Calculated properties

r²SCAN+rVV10 predicts that SmBiO2Br2 (space group P4mm) has a m_e* in the ab plane of 0.26 m_e and an electron mass parallel to the c-axis of 0.40 m_e.